## wurtzite gallium nitride [P6_3mc, no. 186], pair made of an As dopant on a N site and an As dopant on a N site, charge +1, spin 1/2, about Cs symmetry, nucleus: Ga with 3 N at 1.92 to 1.93 Å and 1 As at 2.29 Å, 2.29 Å from the atom with the most spin, mean of 2 alike
DFT-HSE06 results
remark: the isotropic part lacks core polarization
isotropic ⁶⁹Ga hyperfine coupling a: -24.8 MHz
axial ⁶⁹Ga hyperfine coupling b (A∥ = a + 2b): -1.09 MHz